Task: estimate the vdW-DF result for Bi substituting for Te (site 1 of 2) in Pt4S3Se3Te2 (P1) (1 in 4) (remark: doubtful: it includes the strain energy of another functional's geometry).
Answer: substitution energy 0.3 eV

Task: estimate the r²SCAN-L result for tetragonal Ca2CoNaN (P4/mmm).
Answer: density of states within about 0.4 eV of the Fermi level 0.530 states/eV per atom

Task: estimate the GGA-PBEsol result for the (11-20) face of hexagonal Ta4CN3 (P-6m2) (film thickness 7.4 Å).
Answer: density of states within about 0.2 eV of the Fermi level 0.535 states/eV per atom

Task: estimate the PBEsol+DMFT result for the (010) face of monoclinic Rb2P2MnS6 (P2_1/c) (film thickness 12.2 Å).
Answer: largest lasting moment of a d shell in the paramagnet 4.805 μB and largest instantaneous moment of a d shell 4.825 μB

Q: What does HSE06 give for a (010) thin film of Ta3Mo2Rh (≈13-Å-thick layer, film plane {110} in the underlying cubic frame, outermost Mo exchanged for Mn)?
A: The work function is 4.6 eV.

Task: estimate the r²SCAN result for orthorhombic RuCoNiCu2Al5 (Amm2).
Answer: Poisson's ratio (Hill average) 0.270, longitudinal speed of sound in a polycrystal 6.682 km/s, transverse speed of sound in a polycrystal 3.751 km/s and elastic Debye temperature 536.2 K

Q: What does vdW-DF2 give for monoclinic CaV3O8 (C2/m)?
A: The density of states within about 0.4 eV of the Fermi level is 0.295 states/eV per atom, the spin polarisation near the Fermi level is 84.77 % and the largest spin moment on one atom is 0.832 μB.

Task: estimate the r²SCAN result for rhombohedral Hg3ZnTe4 (R3m).
Answer: lattice constant a 4.565 Å and lattice constant c 44.87 Å

Q: What does GGA-PBEsol give for the (110) face of tetragonal Hf2NiAg3 (P4mm) (film thickness 7.2 Å)?
A: The net magnetic moment is 0.0 μB per atom.

Task: estimate the TM result for monoclinic Rb2Cu2HfTe4 (C2/m) (remark: doubtful: it includes the strain energy of another functional's geometry).
Answer: formation energy -0.7 eV per atom

Q: What does SCAN give for the (110) surface of BeCdSe2 (I-42d) (6.0 Å film)?
A: The electron affinity is 3.6 eV.

Q: What does HSE06 give for a neutral Al vacancy (site 1 of 2) in Ga2AlP3 (Pm) (24-atom cell, from the pure elements) (remark: doubtful: it includes the strain energy of another functional's geometry)?
A: The formation energy is 5.6 eV.